According to r2SCAN+rVV10, chalcopyrite CdSiAs2 in I-42d, #122 (temperature: 300, grain: 50) has a fraction of lattice thermal conductivity κL retained in 50 nm grains at room temperature in r2SCAN with van der Waals interactions of 33 %.